Simulation summary

Within PET-MAD-S 1.6 (machine-learned potential), Chevrel-phase Mo₆AgS₈ ([11̄00] axis strained uniaxially by +1.5%) is found to have an energy relative to the unstrained cell of 0.408 meV/atom and a uniaxial stress, positive in tension of 0.526 GPa.
NbMoGe2Si2 [Pm] (-1.5% biaxial strain in the (001) plane) was studied in PET-OMat-S (machine-learned potential), where its energy relative to the unstrained cell equals 7.102 meV/atom and its mean in-plane stress, positive in tension equals -4.941 GPa.
InSc₂GaN₄ [I4̄m2] (sheared by +1.5% between the [100] and [001] axes) was studied in PBE, where its energy relative to the unstrained cell equals 0.375 meV/atom and its shear stress equals 1.940 GPa.
Within PBEsol, VMoCo₂Si₂ [Pmn2₁] (-1.5% biaxial strain parallel to (001)) (remark: doubtful) is found to have an energy relative to the unstrained cell of 7.530 meV/atom.